First-principles data

Crystal, Symmetry, Case, Theory, "Em (Cu_i, lowest-barrier path, HSE06) [eV]"
magnesium metagermanate ilmenite, -, "ion: Cu, by: interstitial, directions: 1", "a search for hops corrected in HSE06 (with a learned potential, which alone relaxed some or all structures)", 0.92
Y2Ni2O7, Fd-3m, "ion: Cu, by: interstitial, directions: 1", "a search for hops corrected in HSE06 (with a learned potential, which alone relaxed some or all structures)", 2.48